With HSE06, we obtain for the zirconium molybdenum selenide ZrMo4Se10 (space group P-3m1, no. 164) a density of states within about 0.4 eV of the Fermi level of 0.382 states/eV per atom.
With PBEsol, we obtain for GeSnTe2 (space group P4/mmm, no. 123) (+1.5% shear strain between [001] and [110]) a reflectance at 589 nm of 74.60 %, a refractive index at 589 nm of 3.293, an extinction coefficient at 589 nm of 5.782, a refractive index at 193 nm of 1.507 and an extinction coefficient at 193 nm of 2.136.
With rev-vdW-DF2, we obtain for Nb2Mo2SeTe7 (space group P3m1, no. 156) a density of states within about 0.4 eV of the Fermi level of 0.501 states/eV per atom.
Calculations on Mn2RuPd6 intermetallic (space group Fmmm, no. 69) with SevenNet-0 (machine-learned potential) (remark: without LO-TO splitting) yield a highest zone-center phonon frequency of 200 cm-1.
With LDA, we obtain for K3Ba6SbAs2O3 (space group C2/m, no. 12) (remark: doubtful: it includes the strain energy of another functional's geometry) a formation energy of -1.75 eV/atom.
Calculations on ScHf2Fe9 intermetallic (space group R-3m, no. 166) (-1.5% uniaxial strain along [0001]) with PBEsol yield a lattice constant a of 4.813 Å, a lattice constant c of 23.00 Å, a density of 9.766 g/cm³, a mean distance to the nearest neighbour of 2.465 Å, a shortest distance from Hf to its first shell of neighbours of 2.747 Å and a longest distance from Hf to its first shell of neighbours of 3.249 Å.
Measurements on CuBi (NiAs type, P63/mmc) find a band gap of 0 eV (a metal, no gap). Calculations on CuBi intermetallic (space group Pmma, no. 51) with HSE06+D3(BJ) yield a calculated band gap of 0.00 eV.
Calculations on the cesium gallium selenide CsGaSe2 (space group Immm, no. 71) (at 8 GPa) with rMS-RPBEl yield a calculated smallest direct gap of 2.394 eV.
Calculations on NbW2CN2 (space group Amm2) with PBEsol yield a volume of 10.3 Å³/atom.
With PBEsol+DMFT, we obtain for ScCo2Ga2 intermetallic (space group I4/mmm, no. 139) (on the lattice of YCo2Ga2) a largest lasting moment of a d shell in the paramagnet of 0.173 μB, a largest instantaneous moment of a d shell of 1.446 μB and a mass enhancement of the quasiparticles of 1.327.
Calculations on Fe2Co2Cu5Au3 (space group Cm) (-1.5% biaxial strain in the (001) plane) with HSE12s yield a calculated band gap of 0.00 eV.
Calculations on Ge3AsO4F3 (space group R3) (at 8 GPa) with PBEsol yield a hole mass (harmonic mean over directions) of 1.997 m_e.